DFT results

[GGA-PBEsol] CoMnVTi (P4mm): density of states within about 0.2 eV of the Fermi level = 0.876 states/eV per atom, mean Fermi velocity = 2.302 10⁵ m/s, spin polarisation near the Fermi level = 43.71 %, largest spin moment on one atom = 0.717 μB
[LDA] ordered Zr0.5Ti0.5Se2 (P2/m): density of states within about 0.2 eV of the Fermi level = 0.232 states/eV per atom
[r²SCAN] MoTiN (P3m1), (11-20) slab, 6.0 Å film: density of states within about 0.2 eV of the Fermi level = 0.542 states/eV per atom
[AM05] ruthenium, (10-10) slab, 11.6 Å film: density of states within about 0.2 eV of the Fermi level = 1.123 states/eV per atom